Q: What does rev-vdW-DF2 give for an adlayer of atomic Sc on Sc/Si-terminated ScSi(010) (axes c < a < b) (surface cell area 1.16 nm²)?
A: The work function at a coverage of 0.9 per nm² is 3.05 eV, the average Bader charge per adsorbate at a coverage of 0.9 nm⁻² is 0.19 e, the work function at a coverage of 6.9 per nm² is 2.96 eV and the average Bader charge per adsorbate at a coverage of 6.9 nm⁻² is 0.38 e.

Task: estimate the RPBE ΔSCF on r²SCAN+rVV10 geometries result for a surface Ti atom (bonded to H and 7 Si, and to C of the adsorbate; 0.1 Å below the adsorbate-free surface's top heavy atom) beside reacted Ta(NtBu)(NEt2)3 (split into C12H29N3Ta (on Si and Ti) and C4H10N (on Si and Ti)) on clean C54-TiSi2(001) (0.64 nm⁻² coverage) (remark: its lab check passed, but had no case like this; the thin slab distorts; the surface is metastable, as it has a lower form; other products may be lower).
Answer: titanium 2p3/2 core-electron binding energy shift (ΔCEBE) from the same level in the substrate 0.22 eV

Task: estimate the RPBE on rescaled r²SCAN geometries result for a single O atom inserted into amorphous Ta50C25N25 (highest transition state along the easiest infinite diffusion path in a single cell, Ta neighbor distances 1.94/2.16/2.17 Å, no ZPVE) (remark: not checked against measurements; a most stable site has a host atom moved to another place, and a lower one may have been missed; for H in metallic glasses such barriers are mostly above the measured ones; a learned potential made the glass).
Answer: activation energy for diffusion 2.11 eV

Q: What does r²SCAN+rVV10 give for zinc blende Al0.67Sc0.33N doped with Si on 18.8% of cation sites, charge-compensated by cation vacancies on 6.25% of cation sites (cell and ions relaxed to zero stress, single Al20Sc16Si9N48 SQS cell)?
A: The ECN of Al is 3.9, the mean interatomic distance from Al to its bonded neighbors is 1.891 Å, the ECN of Sc is 4.0, the mean interatomic distance from Sc to its bonded neighbors is 2.090 Å, the ECN of Si is 3.9 and the mean interatomic distance from Si to its bonded neighbors is 1.765 Å.

Q: What does RPBE//rev-vdW-DF2 give for RuCl2(CO)* dissociation to RuCl2* + CO* over the Ru/Si-terminated CsCl-type RuSi(110) slab?
A: The intrinsic activation energy of the surface step, from the adsorbed reactant is 1.12 eV.

Q: What does r2SCAN give for an O atom (bonded to 1 In and 3 Zn; 3.09 Å from the defect) at an O vacancy holding two H (charge +2; as one H on metal and a hydroxyl; the missing O was bonded to 2 In and 1 Zn; nearest metals In at 2.0 Å, In at 2.3 Å, Zn at 2.7 Å, Ga at 3.4 Å and Ga at 3.6 Å) in amorphous InGaZnO4 (a-InGaZnO4) (remark: such values missed their lab check; a learned potential made the glass; the structure isn't a minimum in HSE06)?
A: The NQCC C_Q for ¹⁷O is -0.98 MHz and the quadrupolar asymmetry parameter η_Q is 0.43.

Q: What does HSE06 give for interstitial zinc (Zn_i) in Si (charge +1, spin 1/2, about Td symmetry, nucleus: Zn with 10 Si at 2.47 to 2.77 Å, part of the defect and with the most spin) (remark: probably depends on the cell's size; the isotropic part lacks core polarization)?
A: The isotropic part of the zinc-67 hyperfine coupling is 727 MHz and the Zn-67 anisotropic HFCC A_dip (A∥ = A_iso + 2A_dip) is 0.00 MHz.

Task: estimate the r²SCAN+rVV10 result for the reaction [CHO2]* + Ru(tmm)(CO)3 → [CHO2]Ru(tmm)(CO)2* + CO (Ru(tmm)(CO)3 = tricarbonyl(trimethylenemethane)ruthenium) at a full inhibitor layer of HCOOH (bound by HCOOH → CHO2* + ½ H2; 5.6 per nm²), less one molecule per cell, on clean TiN(100) surface (1.78 nm² supercell).
Answer: reacting Ru-O distance at the transition state 3.70 Å and reacting Ru-C distance at the transition state 2.98 Å

Task: estimate the RPBE//rev-vdW-DF2 result for CHCCCHCHC* dissociation into CHCHCCCH* and C* on the Ni/Si-terminated NiSi(111) surface.
Answer: intrinsic activation energy of the surface step, from the adsorbed reactant 1.26 eV

Task: estimate the CCSD(T)//ωB97X-D3(BJ) result for the ionizing electron–TiF2(NH2) collision producing TiF2 + NH2⁺ + 2e in the gas phase (remark: not checked against measurements).
Answer: 0 K thermochemical threshold energy 15.38 eV

Task: estimate the HSE06 result for beryllium incorporated on the hafnium sublattice (BeHf) in monoclinic HfO2 (spin-polarized, total moment 0 μB at charge state 0 and 1 μB at charge state -1, not the lowest-energy structure but a metastable one at charge state -1) (remark: it has rearranged away from the named sites; the same atoms are lower as another defect; one charge is never the lowest (negative U); from an extrapolated curve; such values missed their lab check).
Answer: energy released on relaxing charge state 0 from the equilibrium geometry of charge state -1 to its own 3.04 eV

Task: estimate the r²SCAN-D4//ωB97X-D3(BJ) result for the gas-phase atomization of SnCl to Sn + Cl (remark: not checked against measurements; an atom's spin-orbit lowering may be too small).
Answer: D_0 3.96 eV

Q: What does rev-vdW-DF2 give for the band of the torsion of OH bonded to Si (one mode per cell) at the reacting site after the step O-H* + Si(nPr)(OMe)3 → O-Si(nPr)(OMe)2* + MeOH on alpha-cristobalite SiO2 (101) surface carrying 4.9 × 10¹⁴ single silanols/cm² (cell area 1.6 nm²) (remark: not checked against measurements; the product may have lower forms)?
A: The I_IR per cell (E ⊥ surface) is 0.1 km/mol.

Task: estimate the r2SCAN result for the hydrogen–hydrogen complex (H_i–H_i) in hexagonal La2O3 (P-3m1) (global-minimum configuration found for each charge state) (remark: not checked against measurements).
Answer: charge-state transition level (0/2+) referenced to the VBM 2.26 eV, d(E_T − E_V)/dp, +2/0 level -48 meV/GPa and rate of change with pressure of E_C − E_T for the (+2/0) level 50 meV/GPa

Q: What does r²SCAN ΔSCF give for an In atom (with a share of the trapped electrons; neighbours O at 2.12, 2.16 and 2.19 Å; nearest metal Zn at 2.78 Å; 2.99 Å from the defect) at interstitial H (charge -1; as a hydroxyl; nearest metals Zn at 2.5 Å, In at 2.6 Å, In at 2.8 Å, In at 2.9 Å and In at 2.9 Å) in a-In-Zn-O (cation ratio In:Zn = 5:1) (remark: not checked against measurements; a learned potential made the glass; it may ionize in a larger cell; metals trap two of the electrons, and in HSE06 such forms are almost never as stable as charge +1; includes a lasting rearrangement of the glass; without the cell's charged background, about 0.2 eV higher per unit of positive charge)?
A: The In 3d core-level binding energy shift relative to the In average in the defect-free film is -0.57 eV.

Task: estimate the r²SCAN-D4//ωB97X-D3(BJ) result for dissociative ionization of gaseous TiOCl2 into TiCl2 + O⁺ + 2 e⁻ by electron impact (remark: not checked against measurements).
Answer: 0 K thermochemical threshold energy 20.54 eV